{"compound": "ScAl3CO4", "space_group": "No. 160", "method": "r2SCAN meta-GGA", "mass per unit volume [g/cm³]": 3.44, "energy relative to competing phases [meV per atom]": 193, "cohesive energy per atom [eV per atom]": 6.26}
{"compound": "RbNaCu6S4", "space_group": "Cmcm", "method": "r2SCAN meta-GGA", "mass per unit volume [g/cm³]": 4.90, "energy relative to competing phases [meV per atom]": 34, "cohesive energy per atom [eV per atom]": 3.63}
{"compound": "Na2FeTeO6", "space_group": "No. 146", "method": "r2SCAN+U", "mass per unit volume [g/cm³]": 4.55}
{"compound": "MgZn2P2", "space_group": "P-3m1", "method": "DFT (PBE)", "mass per unit volume [g/cm³]": 4.08, "energy relative to competing phases [meV per atom]": -21, "cohesive energy per atom [eV per atom]": 2.52}
{"compound": "MgAg2Ga", "space_group": "Fm-3m", "method": "DFT (PBE)", "mass per unit volume [g/cm³]": 7.29, "energy relative to competing phases [meV per atom]": 0, "cohesive energy per atom [eV per atom]": 2.45, "total density of states (TDOS) at EF [per eV per atom]": 0.23}
{"compound": "MoFeCoP", "space_group": "No. 121", "method": "DFT (PBE)", "mass per unit volume [g/cm³]": 8.20, "energy relative to competing phases [meV per atom]": 132, "cohesive energy per atom [eV per atom]": 5.28, "total density of states (TDOS) at EF [per eV per atom]": 0.74}
{"compound": "Na3CuC4", "space_group": "No. 160", "method": "r2SCAN meta-GGA", "mass per unit volume [g/cm³]": 1.89, "energy relative to competing phases [meV per atom]": 266, "cohesive energy per atom [eV per atom]": 4.43}
{"compound": "Mn5Co8Al3", "space_group": "No. 12", "method": "r2SCAN meta-GGA", "mass per unit volume [g/cm³]": 7.37, "cohesive energy per atom [eV per atom]": 4.34, "total density of states (TDOS) at EF [per eV per atom]": 0.38}